## AlN(0001) with 0.75 F per top-layer Al atom, Si atom (in C3H9Si; bonded to 3 C, and to F of the surface) of reacted SiMe3Cl (split into C3H9Si (on F) and Cl (on Al)), 1.00 nm⁻² coverage
r²SCAN+rVV10 results
remark: the slab has an unscreened polarization field; other products may be lower
shortest Si–C bond length: 1.83 Å
maximum Si–C bond length: 1.85 Å
Si–F bond length to the surface: 1.80 Å
Δz above the uppermost heavy atom of the adsorbate-free surface: 1.8 Å

## clean cubic TaN(100) in a distorted geometry, Si atom (in C3H9Si; bonded to 3 C, and to N of the surface) of reacted SiMe3(OMe) (split into C3H9Si (on N) and CH3O (on Ta)), 0.65 nm⁻² coverage
r²SCAN+rVV10 results
remark: the thin slab distorts; the surface is metastable, as it has a lower form; other products may be lower
shortest Si–C bond length: 1.87 Å
maximum Si–C bond length: 1.89 Å
Si–N bond length to the surface: 1.77 Å
Δz above the uppermost heavy atom of the adsorbate-free surface: 2.1 Å